With HSE06 on r2SCAN geometries, we obtain for an In atom (bonded to 6 O; 2.86 Å from the defect) at interstitial H (charge -1; as a hydroxyl; nearest metals Ga at 2.3 Å, In at 2.3 Å, In at 2.6 Å, In at 2.9 Å and Ga at 2.9 Å) in amorphous oxide with a metal composition of In:Ga:Zn = 3:2:1 (remark: such values missed their lab check, which had only other elements; a learned potential made the glass; it may ionize in a larger cell; metals trap two of the electrons, and in HSE06 such forms are almost never as stable as charge +1) a quadrupole coupling constant C_Q of ¹¹⁵In of 226 MHz.
Calculations on an O atom (bonded to 2 Ga and 2 Zn; 3.58 Å from the defect) at interstitial H (charge +1; as a hydroxyl; nearest metals Zn at 2.4 Å, Ga at 2.4 Å, Zn at 2.6 Å, In at 2.7 Å and Ga at 2.8 Å) in amorphous oxide with a metal composition of In:Ga:Zn = 1:1:4 with r2SCAN meta-GGA (remark: such values missed their lab check; a learned potential made the glass; includes a lasting rearrangement of the glass) yield an oxygen-17 quadrupolar coupling C_Q of 1.85 MHz and a quadrupolar asymmetry of 0.70.
Calculations on an O atom (bonded to 4 In; 2.32 Å from the defect) at an O vacancy (charge +2; the missing O was bonded to 3 In and 1 Zn; nearest metals In at 2.3 Å, Zn at 2.4 Å, In at 2.7 Å, In at 2.8 Å and In at 3.0 Å) in a-InZnO (In:Zn = 2:1) with r2SCAN meta-GGA (remark: not checked against measurements; a learned potential made the glass; includes a lasting rearrangement of the glass; without the cell's charged background, about 0.2 eV higher per unit of positive charge; with the core hole its sign may differ) yield an initial-state chemical shift of the O 1s binding energy from its mean in the defect-free film of 0.84 eV and an initial-state oxygen 1s core-electron binding energy minus that of the same atom without the defect of 0.59 eV.
With LAK on r2SCAN geometries, we obtain for an O atom (bonded to 3 In and 1 Zn; 3.12 Å from the defect) at an O vacancy with one H 2.7 Å away (charge -1; as H on metal; the missing O was bonded to 4 In; the metals nearest to the vacant site are In at 1.9 Å, In at 2.3 Å, In at 2.6 Å, In at 2.7 Å and In at 2.8 Å) in amorphous In-Ga-Zn oxide (In:Ga:Zn = 3:1:1) (remark: such values missed their lab check; a learned potential made the glass; it may ionize in a larger cell; metals trap two of the electrons, and in HSE06 such forms are almost never as stable as charge +1) an oxygen-17 quadrupolar coupling C_Q of -2.62 MHz.
Calculations on a surface O atom (bonded to 2 Hf; 0.1 Å below the adsorbate-free surface's top heavy atom) beside intact adsorbed RuCp2 on clean (001) face of HfO2 in the monoclinic phase (areal coverage of 0.95 per square nanometer) with r2SCAN+rVV10 (remark: the surface is metastable, as it has a lower form; a bond of the surface opens) yield a shortest O–Hf bond of 1.94 Å and an O-Hf bond length (max) of 2.01 Å.
With PBEsol on HSE06 geometries, we obtain for a Sb atom occupying a Hf lattice site in zircon-type HfSiO4 (charge -2, spin 1/2, about D2d symmetry, nucleus: Sb with 4 O at 2.25 Å, part of the defect and with the most spin) (remark: this charge is never the stable one) a CQ(¹²¹Sb) of 851 MHz and a net unpaired spin inside the atomic Voronoi polyhedron of 0.390 electrons.
With rev-vdW-DF2, we obtain for a 5-atom W cluster on graphene (unreacted with the surface) (remark: the same calculation in r2SCAN+rVV10 missed its lab check; the flat form isn't level) an energy of the heaped or upright form relative to the flat-lying form of -2.70 eV.
With r2SCAN meta-GGA, we obtain for a Be atom occupying a Si lattice site adjacent to a Ti atom occupying a Si lattice site in 4H-SiC (#186) (at the h site of Si and the k site of Si, spin moment 2 μB in charge state 0 and 1 μB in charge state -1) (remark: the spin is unsure) a ΔQ in the one-dimensional configuration coordinate diagram (0/-1) of 0.83 amu^½ Å and a max. atomic displacement, 0/-1 of 0.17 Å.
Calculations on an unsupported 5-cation-layer Hf0.5Zr0.5O2 (111) slab cleaved from the centrosymmetric orthorhombic Pbcn phase (indices based on a 4.9 × 5.7 × 5.2 Å unit cell, alternating Hf/Zr layers, 2 NH substituted for O per 48 Å² on each side) with LDA on r2SCAN+rVV10 geometries (remark: not checked against measurements) yield a relative energy of the parent bulk polymorph, referenced to bulk monoclinic P21/c of 194.4 meV per cation.
With r2SCAN-D4/SMD//B3LYP-D4 with no outer waters, we obtain for the aqueous conversion of [WO(C4H4O6)(OH)(H2O)] (distorted square pyramidal, doublet, ligand bound by 1 alcohol O and 1 carboxyl O, protonated at alcohol O and carboxyl O) to [W(C4H4O6)(OH)3(H2O)] (octahedral, doublet, ligand bound by 1 alcohol O and 1 carboxyl O, protonated at alcohol O and carboxyl O) (balanced by liquid water; ligand, in any protonation state: L-tartrate) (remark: not checked against measurements) a standard free energy change ΔG° at 25 °C of 8.9 kJ mol⁻¹.
With r2SCAN meta-GGA, we obtain for a Zn atom (neighbours O at 1.90, 1.95, 2.01, 2.24 and 2.33 Å; nearest metal Ga at 2.83 Å) in amorphous oxide with a metal composition of In:Ga:Zn = 1:4:1 (quenched structure 8, no defects) (remark: not checked against measurements; a learned potential made the glass) an initial-state chemical shift of the Zn 1s binding energy from its mean in the defect-free film of -0.49 eV.
With r2SCAN+rVV10//rev-vdW-DF2, we obtain for the bond scission step CH2C(O)CHCCH* → CH2CCHCCH* + O* on the Al/Ir-terminated (110) facet of IrAl decorated with Al adatoms at 11.7 nm⁻² (in-plane cell area 1.02 nm²) (remark: not checked against measurements; the surface itself rearranges; an adsorbed state may be short-lived) a reaction energy at infinite separation of the adsorbed species of -0.76 eV.